r²SCAN with semicore states run on amorphous In-Ga oxide (In:Ga = 3:1), O atom (bonded to 4 In at 2.12 to 2.29 Å), defect-free, quenched sample 7 (remark: such values missed their lab check; a learned potential made the glass) finished: oxygen-17 quadrupolar coupling C_Q = -1.75 MHz
LAK on r²SCAN geometries run on non-crystalline In–Ga–Zn oxide with [In]:[Ga]:[Zn] = 3:2:1, O atom (bonded to 2 In and 1 Ga; 3.29 Å from the defect) at interstitial H (charge -1; as a hydroxyl; nearest metals In at 2.6 Å, Zn at 2.6 Å, In at 2.7 Å, Ga at 2.8 Å and Ga at 3.0 Å) (remark: such values missed their lab check; a learned potential made the glass; it may ionize in a larger cell; metals trap two of the electrons, and in HSE06 such forms are almost never as stable as charge +1) finished: oxygen-17 quadrupolar coupling C_Q = 4.41 MHz
DFT (r2SCAN) run on a-InGaO (In:Ga = 2:1), O atom (bonded to 1 In and 2 Ga; 3.43 Å from the defect) at an O vacancy holding two H (charge +2; as one H on metal and a hydroxyl; the missing O was bonded to 2 In and 2 Ga; nearest metals Ga at 1.8 Å, Ga at 1.9 Å, In at 2.7 Å, In at 3.2 Å and Ga at 3.5 Å) (remark: such values missed their lab check; a learned potential made the glass; includes a lasting rearrangement of the glass) finished: oxygen-17 quadrupolar coupling C_Q = 5.36 MHz, EFG tensor asymmetry = 0.63
LAK on r²SCAN geometries run on amorphous In-Ga-Zn oxide (In:Ga:Zn = 1:3:6), O atom (bonded to 4 Zn at 1.93 to 2.04 Å) (the higher in coupling of 2 such), defect-free, quenched sample 6 (remark: such values missed their lab check; a learned potential made the glass) finished: oxygen-17 quadrupolar coupling C_Q = 1.90 MHz
LAK on r²SCAN geometries run on Ga2O3 with an amorphous structure, O atom (bonded to 3 Ga; 2.91 Å from the defect) at an O vacancy (charge +2; the missing O was bonded to 3 Ga; nearest metals Ga at 2.1 Å, Ga at 2.1 Å, Ga at 2.2 Å, Ga at 3.1 Å and Ga at 3.1 Å) (remark: such values missed their lab check; a learned potential made the glass) finished: oxygen-17 quadrupolar coupling C_Q = 5.12 MHz
HSE06 on r²SCAN geometries run on non-crystalline In–Ga–Zn oxide with [In]:[Ga]:[Zn] = 1:1:4, O atom (bonded to 4 Zn; 2.58 Å from the defect) at an O vacancy (charge 0; the missing O was bonded to 4 Zn; nearest metals Zn at 1.6 Å, Zn at 1.9 Å, Zn at 1.9 Å, Zn at 3.0 Å and In at 3.6 Å) (remark: such values missed their lab check; a learned potential made the glass) finished: oxygen-17 quadrupolar coupling C_Q = 1.44 MHz
HSE06 on r²SCAN geometries run on InGaZnO4 with an amorphous structure, O atom (bonded to 2 In and 2 Ga; 3.61 Å from the defect) at an O vacancy with one H 3.5 Å away (charge -1; as H on metal; the missing O was bonded to 3 In and 1 Ga; the metals nearest to the vacant site are In at 1.6 Å, In at 1.8 Å, In at 2.2 Å, Zn at 3.5 Å and Ga at 3.6 Å) (remark: such values missed their lab check; a learned potential made the glass; metals trap two of the electrons, and in HSE06 such forms are almost never as stable as charge +1; the sign means little, as η is near 1) finished: oxygen-17 quadrupolar coupling C_Q = 1.41 MHz
HSE06 on r²SCAN geometries run on a-GaZnO (Ga:Zn = 1:1), O atom (bonded to 2 Ga and 1 Zn; 2.33 Å from the defect) at interstitial H (charge -1; as a hydroxyl; nearest metals Ga at 2.4 Å, Ga at 2.6 Å, Zn at 2.7 Å, Ga at 2.8 Å and Ga at 2.8 Å) (remark: such values missed their lab check; a learned potential made the glass; metals trap two of the electrons) finished: oxygen-17 quadrupolar coupling C_Q = 4.47 MHz